First-principles data

| crystal | system | functional | remark | result |
|---|---|---|---|---|
| amorphous SiO2 of low density | one He atom, at one cell's lowest site, centred 3.11 Å from the nearest atom of the undisturbed glass, closest contact He to O 3.12 Å, at rest | r²SCAN+rVV10 | the glass is a bond-switching model | highest harmonic eigenfrequency of the guest with the glass immobilised 120 cm⁻¹ |
| CH₂-bridged OSG (SiCOH) with CH₂ at 25% of the bridging sites (modeled as Si₃₂C₁₆O₄₈H₃₂) | one H2O molecule, at one cell's bottleneck, in a ring of 8 Si, 2 C and 6 O atoms, centred 1.51 Å from the nearest atom of the undisturbed glass, closest contact H to O 1.78 Å, at the transition state | r²SCAN+rVV10 | the glass is a bond-switching model | 7th highest harmonic vibrational wavenumber of the guest in the rigid glass 200 cm⁻¹; 8th highest harmonic vibrational wavenumber of the guest in the rigid glass 150 cm⁻¹ |
| SiBCN (amorphous, 8 at% H, model formula Si₂₈B₂₄N₅₄C₈H₁₀) | one Kr atom, at one cell's bottleneck, in a ring of 4 Si, 3 B and 7 N atoms, centred 1.6 Å from the nearest atom of the undisturbed glass, closest contact Kr to B 2.17 Å, at the transition state | r²SCAN+rVV10 | the glass is a bond-switching model | highest harmonic eigenfrequency of the guest with the glass immobilised 290 cm⁻¹; 2nd highest harmonic vibrational wavenumber of the guest in the rigid glass 170 cm⁻¹ |
| porous methylated silica glass (SiCOH) containing two CH3 groups per three Si (modeled by Si₂₇C₁₈O₄₅H₅₄) | one Ar atom, at one cell's lowest site, centred 2.83 Å from the nearest atom of the undisturbed glass, closest contact Ar to H 2.98 Å, at rest | r²SCAN+rVV10 | the glass is a bond-switching model | highest harmonic eigenfrequency of the guest with the glass immobilised 50 cm⁻¹; 2nd highest harmonic vibrational wavenumber of the guest in the rigid glass 30 cm⁻¹; 3rd highest harmonic frequency of the guest (host atoms fixed) 20 cm⁻¹ |
| amorphous La2O3 | one H2O molecule, at one cell's lowest site, centred 2.48 Å from the nearest atom of the undisturbed glass, closest contact H to O 1.47 Å, at rest | r²SCAN+rVV10 | a learned potential made the glass; for the intact gas, which may also react with the glass; a structure isn't fully relaxed | 7th highest harmonic vibrational wavenumber of the guest in the rigid glass 320 cm⁻¹; 8th highest harmonic vibrational wavenumber of the guest in the rigid glass 240 cm⁻¹; 9th highest harmonic vibrational wavenumber of the guest in the rigid glass 140 cm⁻¹ |
| 7 at.% F-doped silica glass (SiOF) modeled as Si₃₆F₈O₆₈ | one HF molecule, at one cell's bottleneck, in a ring of 7 Si and 7 O atoms, centred 2.06 Å from the nearest atom of the undisturbed glass, closest contact H to O 1.77 Å, at the transition state | r²SCAN+rVV10 | the glass is a bond-switching model | highest harmonic eigenfrequency of the guest with the glass immobilised 3730 cm⁻¹; 2nd highest harmonic vibrational wavenumber of the guest in the rigid glass 640 cm⁻¹; 3rd highest harmonic frequency of the guest (host atoms fixed) 500 cm⁻¹; 4th highest harmonic vibrational wavenumber of the guest in the rigid glass 240 cm⁻¹; 5th highest harmonic vibrational wavenumber of the guest in the rigid glass 160 cm⁻¹ |
| amorphous hydrogenated silicon carbide (a-SiC:H) containing 42 at.% hydrogen (Si₄₀C₄₄H₆₀ model) | one CO2 molecule, at one cell's bottleneck, in a ring of 9 Si and 9 C atoms, centred 1.19 Å from the nearest atom of the undisturbed glass, closest contact C to H 1.90 Å, at the transition state | r²SCAN+rVV10 | the glass is a bond-switching model; for the intact gas, which may also react with the glass | 7th highest harmonic vibrational wavenumber of the guest in the rigid glass 210 cm⁻¹; 8th highest harmonic vibrational wavenumber of the guest in the rigid glass 170 cm⁻¹ |
| hydrogenated amorphous silicon carbonitride (SiCN:H) with 39% H (modelled as Si36N22C28H54) | one Ne atom, at one cell's lowest site, centred 2.54 Å from the nearest atom of the undisturbed glass, closest contact Ne to H 2.55 Å, at rest | r²SCAN+rVV10 | the glass is a bond-switching model | highest harmonic eigenfrequency of the guest with the glass immobilised 70 cm⁻¹; 2nd highest harmonic vibrational wavenumber of the guest in the rigid glass 60 cm⁻¹; 3rd highest harmonic frequency of the guest (host atoms fixed) 50 cm⁻¹ |
| hydrogenated amorphous carbon with 36 atomic percent hydrogen (simulated as C₉₆H₅₄) | one CO2 molecule, at one cell's bottleneck, centred 1.79 Å from the nearest atom of the undisturbed glass, closest contact O to H 1.90 Å, at the transition state | r²SCAN+rVV10 | the glass is a bond-switching model; for the intact gas, which may also react with the glass | highest harmonic eigenfrequency of the guest with the glass immobilised 2400 cm⁻¹; 2nd highest harmonic vibrational wavenumber of the guest in the rigid glass 1350 cm⁻¹; 3rd highest harmonic frequency of the guest (host atoms fixed) 600 cm⁻¹; 4th highest harmonic vibrational wavenumber of the guest in the rigid glass 570 cm⁻¹; 5th highest harmonic vibrational wavenumber of the guest in the rigid glass 340 cm⁻¹; 6th highest harmonic vibrational wavenumber of the guest in the rigid glass 200 cm⁻¹ |
| vitreous InGaZnO₄ | one He atom, at one cell's lowest site, centred 2.49 Å from the nearest atom of the undisturbed glass, closest contact He to O 2.55 Å, at rest | r²SCAN+rVV10 | a learned potential made the glass | highest harmonic eigenfrequency of the guest with the glass immobilised 300 cm⁻¹; 2nd highest harmonic vibrational wavenumber of the guest in the rigid glass 210 cm⁻¹; 3rd highest harmonic frequency of the guest (host atoms fixed) 120 cm⁻¹ |
| vitreous Si₄O₅N₂ | one Xe atom, at one cell's lowest site, centred 2.83 Å from the nearest atom of the undisturbed glass, closest contact Xe to O 3.00 Å, at rest | r²SCAN+rVV10 | a learned potential made the glass | highest harmonic eigenfrequency of the guest with the glass immobilised 110 cm⁻¹; 2nd highest harmonic vibrational wavenumber of the guest in the rigid glass 80 cm⁻¹; 3rd highest harmonic frequency of the guest (host atoms fixed) 50 cm⁻¹ |
| vitreous ZrO₂ | one Ar atom, at one cell's lowest site, centred 2.31 Å from the nearest atom of the undisturbed glass, closest contact Ar to O 2.50 Å, at rest | r²SCAN+rVV10 | a learned potential made the glass; bonds of the glass change | highest harmonic eigenfrequency of the guest with the glass immobilised 270 cm⁻¹; 2nd highest harmonic vibrational wavenumber of the guest in the rigid glass 200 cm⁻¹; 3rd highest harmonic frequency of the guest (host atoms fixed) 120 cm⁻¹ |
| SiOCN (amorphous, 11 at% H, model formula Si₄₀O₄₀N₁₈C₁₀H₁₄) | one Ne atom, at one cell's bottleneck, in a ring of 9 Si, 6 N and 3 O atoms, centred 1.61 Å from the nearest atom of the undisturbed glass, closest contact Ne to H 1.99 Å, at the transition state | r²SCAN+rVV10 | the glass is a bond-switching model | highest harmonic eigenfrequency of the guest with the glass immobilised 240 cm⁻¹; 2nd highest harmonic vibrational wavenumber of the guest in the rigid glass 140 cm⁻¹ |
| amorphous SiO2 with one OH group to six Si (modelled as Si36O75H6) | one He atom, at one cell's bottleneck, in a ring of 11 Si and 11 O atoms, centred 1.54 Å from the nearest atom of the undisturbed glass, closest contact He to H 1.78 Å, at the transition state | r²SCAN+rVV10 | the glass is a bond-switching model | highest harmonic eigenfrequency of the guest with the glass immobilised 390 cm⁻¹; 2nd highest harmonic vibrational wavenumber of the guest in the rigid glass 320 cm⁻¹ |
| amorphous silicon nitride with 20 at.% incorporated H (SiN:H, simulated as Si₄₄N₆₂H₂₆) | one CH4 molecule, at one cell's bottleneck, in a ring of 6 Si and 6 N atoms, centred 0.89 Å from the nearest atom of the undisturbed glass, closest contact H to N 1.86 Å, at the transition state | r²SCAN+rVV10 | the glass is a bond-switching model | 7th highest harmonic vibrational wavenumber of the guest in the rigid glass 1340 cm⁻¹; 8th highest harmonic vibrational wavenumber of the guest in the rigid glass 1300 cm⁻¹; 9th highest harmonic vibrational wavenumber of the guest in the rigid glass 1160 cm⁻¹; 10th highest harmonic vibrational wavenumber of the guest in the rigid glass 620 cm⁻¹; 11th highest harmonic vibrational wavenumber of the guest in the rigid glass 580 cm⁻¹; 12th highest harmonic vibrational wavenumber of the guest in the rigid glass 490 cm⁻¹ |
| P-doped silica glass (PSG, atomic P/Si = 1/8, Si₃₂P₄O₇₄ supercell) | one CH4 molecule, at one cell's lowest site, centred 3.19 Å from the nearest atom of the undisturbed glass, closest contact H to O 2.63 Å, at rest | r²SCAN+rVV10 | the glass is a bond-switching model | 13th highest harmonic vibrational wavenumber of the guest in the rigid glass 80 cm⁻¹ |
| organosilicate glass (SiCOH) with one methyl group to three Si (modelled as Si30C10O55H30) | one CO2 molecule, at one cell's lowest site, centred 2.47 Å from the nearest atom of the undisturbed glass, closest contact C to H 2.62 Å, at rest | r²SCAN+rVV10 | the glass is a bond-switching model | 7th highest harmonic vibrational wavenumber of the guest in the rigid glass 80 cm⁻¹; 8th highest harmonic vibrational wavenumber of the guest in the rigid glass 70 cm⁻¹; 9th highest harmonic vibrational wavenumber of the guest in the rigid glass 40 cm⁻¹ |
| Si₄₄O₆₆ model of amorphous SiOₓ with x = 1.5 | one H2O molecule, at one cell's lowest site, centred 2.78 Å from the nearest atom of the undisturbed glass, closest contact H to O 2.02 Å, at rest | r²SCAN+rVV10 | the glass is a bond-switching model | highest harmonic eigenfrequency of the guest with the glass immobilised 3780 cm⁻¹; 2nd highest harmonic vibrational wavenumber of the guest in the rigid glass 3690 cm⁻¹; 3rd highest harmonic frequency of the guest (host atoms fixed) 1590 cm⁻¹; 4th highest harmonic vibrational wavenumber of the guest in the rigid glass 500 cm⁻¹; 5th highest harmonic vibrational wavenumber of the guest in the rigid glass 450 cm⁻¹; 6th highest harmonic vibrational wavenumber of the guest in the rigid glass 320 cm⁻¹ |
| silicon (amorphous, hydrogenated, 10 at.% H, cell formula H₁₂Si₁₀₈) | one CH4 molecule, at one cell's lowest site, centred 2.86 Å from the nearest atom of the undisturbed glass, closest contact H to Si 2.41 Å, at rest | r²SCAN+rVV10 | a learned potential made the glass | 13th highest harmonic vibrational wavenumber of the guest in the rigid glass 270 cm⁻¹; 14th highest harmonic vibrational wavenumber of the guest in the rigid glass 210 cm⁻¹; 15th highest harmonic vibrational wavenumber of the guest in the rigid glass 150 cm⁻¹ |
| H-free amorphous silicon oxycarbide with 9 at.% C (Si₄₂C₁₀O₆₄ model) | one HCl molecule, at one cell's lowest site, centred 3.26 Å from the nearest atom of the undisturbed glass, closest contact H to O 2.03 Å, at rest | r²SCAN+rVV10 | the glass is a bond-switching model; for the intact gas, which may also react with the glass | highest harmonic eigenfrequency of the guest with the glass immobilised 2780 cm⁻¹; 2nd highest harmonic vibrational wavenumber of the guest in the rigid glass 400 cm⁻¹; 3rd highest harmonic frequency of the guest (host atoms fixed) 300 cm⁻¹; 4th highest harmonic vibrational wavenumber of the guest in the rigid glass 80 cm⁻¹; 5th highest harmonic vibrational wavenumber of the guest in the rigid glass 60 cm⁻¹; 6th highest harmonic vibrational wavenumber of the guest in the rigid glass 50 cm⁻¹ |
| vitreous Si₂N₂O | one triplet O2 molecule, at one cell's lowest site, centred 2.42 Å from the nearest atom of the undisturbed glass, closest contact O to O 2.54 Å, at rest | r²SCAN+rVV10 | a learned potential made the glass; the search can miss sites where the gas takes an electron or reacts | highest harmonic eigenfrequency of the guest with the glass immobilised 1610 cm⁻¹; 2nd highest harmonic vibrational wavenumber of the guest in the rigid glass 230 cm⁻¹; 3rd highest harmonic frequency of the guest (host atoms fixed) 210 cm⁻¹; 4th highest harmonic vibrational wavenumber of the guest in the rigid glass 180 cm⁻¹; 5th highest harmonic vibrational wavenumber of the guest in the rigid glass 140 cm⁻¹; 6th highest harmonic vibrational wavenumber of the guest in the rigid glass 100 cm⁻¹ |
| hydrogenated a-SiCN containing 21 atom % H (Si₄₆N₃₂C₂₆H₂₈ supercell) | one CO2 molecule, at one cell's lowest site, centred 2.38 Å from the nearest atom of the undisturbed glass, closest contact O to H 2.24 Å, at rest | r²SCAN+rVV10 | the glass is a bond-switching model; for the intact gas, which may also react with the glass | 7th highest harmonic vibrational wavenumber of the guest in the rigid glass 90 cm⁻¹; 8th highest harmonic vibrational wavenumber of the guest in the rigid glass 80 cm⁻¹; 9th highest harmonic vibrational wavenumber of the guest in the rigid glass 40 cm⁻¹ |
| vitreous Nb₂O₅ | one Ar atom, at one cell's lowest site, centred 2.98 Å from the nearest atom of the undisturbed glass, closest contact Ar to O 3.15 Å, at rest | r²SCAN+rVV10 | a learned potential made the glass; bonds of the glass change | highest harmonic eigenfrequency of the guest with the glass immobilised 90 cm⁻¹; 2nd highest harmonic vibrational wavenumber of the guest in the rigid glass 80 cm⁻¹; 3rd highest harmonic frequency of the guest (host atoms fixed) 60 cm⁻¹ |
| vitreous TiO₂ | one Ne atom, at one cell's lowest site, centred 2.43 Å from the nearest atom of the undisturbed glass, closest contact Ne to O 2.56 Å, at rest | r²SCAN+rVV10 | a learned potential made the glass | highest harmonic eigenfrequency of the guest with the glass immobilised 210 cm⁻¹; 2nd highest harmonic vibrational wavenumber of the guest in the rigid glass 190 cm⁻¹; 3rd highest harmonic frequency of the guest (host atoms fixed) 130 cm⁻¹ |
| organosilicate glass (SiCOH) with one methyl group to each Si (modelled as Si22C22O33H66) | one Ne atom, at one cell's bottleneck, centred 1.87 Å from the nearest atom of the undisturbed glass, closest contact Ne to H 2.29 Å, at the transition state | r²SCAN+rVV10 | the glass is a bond-switching model; the gas only turns or shifts at the saddle | highest harmonic eigenfrequency of the guest with the glass immobilised 120 cm⁻¹; 2nd highest harmonic vibrational wavenumber of the guest in the rigid glass 100 cm⁻¹ |
| vitreous Si₃N₄ | one Ne atom, at one cell's bottleneck, in a ring of 5 Si and 5 N atoms, centred 1.28 Å from the nearest atom of the undisturbed glass, closest contact Ne to Si 2.08 Å, at the transition state | r²SCAN+rVV10 | a learned potential made the glass; bonds of the glass change | highest harmonic eigenfrequency of the guest with the glass immobilised 540 cm⁻¹; 2nd highest harmonic vibrational wavenumber of the guest in the rigid glass 330 cm⁻¹ |
| vitreous GeS₂ | one Ar atom, at one cell's bottleneck, centred 2.48 Å from the nearest atom of the undisturbed glass, closest contact Ar to S 3.02 Å, at the transition state | r²SCAN+rVV10 | a learned potential made the glass; the top is approximate, as no saddle converged | highest harmonic eigenfrequency of the guest with the glass immobilised 170 cm⁻¹; 2nd highest harmonic vibrational wavenumber of the guest in the rigid glass 130 cm⁻¹ |